crystal & symmetry & functional & result \\
\hline
CdAl2SiAs4 & I-4 & DFT (r2SCAN) & formation energy -0.4 eV/atom \\
TlCuO & No. 12 & r2SCAN+U & magnetic moment 0.0 μB/atom \\